Calculated properties

r2SCAN-L predicts that GaHf₂Ti [No. 123] has a V/N of 18.6 Å3/atom.
PET-OMat-S (machine-learned potential) predicts that Ga₂NSb [No. 26] (uniaxially strained by -2.4% along [100]) has a V/N of 19.2 Å3/atom.
MACE-MPA-0+D3(BJ) (machine-learned potential) predicts that Zn₃Mg₂Se₃Te₂ [No. 8] has a V/N of 26.4 Å3/atom.
DFT (PBEsol) gives La3FeRu2Co6 [C2/m] (remark: doubtful: it relaxed to a cell whose proportions differ from the given one's by over 8%) a V/N of 17.7 Å3/atom.
DFT (PBEsol) predicts that Mg₂CaSbAs [No. 156] has a V/N of 25.4 Å3/atom.
r2SCAN+D3(BJ) gives cadmium nitride (Cd₃N₂) [No. 194] a V/N of 16.1 Å3/atom.
DFT (r2SCAN) predicts that W₂Nb₃TaC₃ [No. 156] has a V/N of 13.5 Å3/atom.
vdW-DF3-opt2 gives AuLaS₂ [No. 166] a V/N of 30.8 Å3/atom.